Simulation summary

trigonal In2GaAl3N6 [P3m1, trigonal]; PBEsol0; theoretical direct gap E_g,dir: 2.808 eV